Crystal & Symmetry & Functional & ΔE_f [eV atom⁻¹] \\
\hline
monoclinic SnGe5Se5Te & P2/m & AM05 & -0.22 \\
monoclinic Al3AgNi & Cm & r²SCAN & -0.20 \\
Ba2Pt3AgSn4 & P-4m2 & AM05 & -0.69 \\
Ga6AlN3P4 & R3m & PET-OMat-S (machine-learned potential) & -0.28 \\